DFT results

compound	space group	theory	remark	net spin moment [μB/atom]
CsNiAs	P4/nmm, tetragonal	r²SCAN+rVV10	the magnetic order is undecided	0.1
tetragonal Mo2B	I4/mcm	r2SCAN	-	0.0
La3Ga4Ge4	Immm	r²SCAN+rVV10	-	0.0
La3GaO6	Cmc21	HSE06	-	0.0
rhombohedral antimony triselenide	-	r²SCAN+rVV10	-	0.0
ZrGeTe	P4/nmm	r²SCAN+D4	-	0.0
MgZn2O3	Cmc21	r2SCAN	-	0.0
SmBi₃O₄Cl₄	Pmm2, orthorhombic	HSE06	4f moments left out	0.0
tricalcium silicate (Ca₃SiO₅)	P6₃mc, hexagonal	r2SCAN	-	0.0
HfTa3Ga2	Fmm2	r2SCAN	-	0.0
MgCdSe2	Pna21	r²SCAN+rVV10	-	0.0
BaPd3Si	Imma	r²SCAN+rVV10	-	0.0